DFT results

Ga$_5$AlSb$_4$As$_2$ [P3m1] by HSE06 → Debye characteristic temperature from elastic data 283.1 K
InGa$_2$NAs$_2$ [Cm] by PET-OMat-S (machine-learned potential) → Debye characteristic temperature from elastic data 313.9 K
Ca$_2$NbO$_3$ [C2/m] by PBEsol → Debye characteristic temperature from elastic data 586.7 K
ZrGe$_2$O$_6$ [P$\bar{3}$1m] by r2SCAN → Debye characteristic temperature from elastic data 702.7 K
Al$_3$NPAs [Imm2] by PET-OMAD-S (machine-learned potential) → Debye characteristic temperature from elastic data 489.9 K
Na$_3$Sr$_3$P$_2$Sb [P$\bar{6}$2m] by PBEsol → Debye characteristic temperature from elastic data 308.9 K
BaMg$_2$P$_2$O$_8$ [R$\bar{3}$] by PBEsol → Debye characteristic temperature from elastic data 518.2 K
CuAu-ordered CuInS2 [P-4m2] by WC → Debye characteristic temperature from elastic data 282.4 K [lab value: CuInS2 (roquesite, I-42d): Debye temperature 273 K (extrapolated to 0 K)]
KIrS$_2$ [R$\bar{3}$m] by PBEsol → Debye characteristic temperature from elastic data 323.2 K
Sr$_2$BiCl [R$\bar{3}$m] by BEEF-vdW → Debye characteristic temperature from elastic data 142.9 K
CoInSi [P2$_1$/m] by PBEsol → Debye characteristic temperature from elastic data 383.3 K
RbCu$_3$Se$_2$ [P$\bar{3}$m1] by PBEsol → Debye characteristic temperature from elastic data 168.8 K
Nb2Mn [I4/mmm] by PBEsol → Debye characteristic temperature from elastic data 379.0 K
Cd6S5Te [Cm] by PBEsol → Debye characteristic temperature from elastic data 204.6 K
SrPbAlNbO$_6$ [F$\bar{4}$3m] by MACE-MPA-0 (machine-learned potential) → Debye characteristic temperature from elastic data 512.6 K
HfGeO$_4$ [C222$_1$] by PBEsol → Debye characteristic temperature from elastic data 264.3 K
TiMoPtAl$_5$ [Pmm2] by PBEsol → Debye characteristic temperature from elastic data 469.0 K
Rb$_4$H$_3$I [Pm$\bar{3}$m] by PET-OMAD-S (machine-learned potential) → Debye characteristic temperature from elastic data 175.8 K
TiPtAu$_2$ [Cmcm] by PBEsol → Debye characteristic temperature from elastic data 262.1 K
RhAg$_4$ [I4/m] by HSE06 → Debye characteristic temperature from elastic data 248.9 K
Ba$_2$Sr$_2$P$_2$O [I4/mmm] by HSE06 → Debye characteristic temperature from elastic data 290.9 K
B$_4$P$_2$AsSb [Amm2] by PET-OMAD-S+D3(BJ) (machine-learned potential) → Debye characteristic temperature from elastic data 653.5 K
Hf$_2$CN$_4$ [P$\bar{3}$m1] by PBEsol → Debye characteristic temperature from elastic data 293.4 K
InGa3Al2N6 [C222] by PET-OMAD-S+D3(BJ) (machine-learned potential) → Debye characteristic temperature from elastic data 587.8 K
RuPt$_2$ [P$\bar{3}$m1] by r2SCAN → Debye characteristic temperature from elastic data 334.7 K
Pt$_3$GeSi$_2$ [C222] by r2SCAN (remark: doubtful) → Debye characteristic temperature from elastic data 118.7 K
Hf2WIn [P4/mmm] by r2SCAN → Debye characteristic temperature from elastic data 273.0 K
RbNa2H2F [I4/mmm] by PBEsol → Debye characteristic temperature from elastic data 306.1 K
Cd4SnGeO8 [C2/m] by HSE12 → Debye characteristic temperature from elastic data 379.3 K
Ti$_4$MoWAl$_6$ [C2/m] by HSE06 → Debye characteristic temperature from elastic data 469.4 K
TaNiAl$_2$ [P4/mmm] by HSE06 → Debye characteristic temperature from elastic data 444.9 K
MgCd$_2$WN$_4$ [I$\bar{4}$2m] by PBEsol → Debye characteristic temperature from elastic data 345.2 K